DFT results

BaIrRh2In4 (R-3m)
functional: LDA
electronic DOS in a window of about ±0.2 eV centered on the Fermi energy: 0.533 states/eV per atom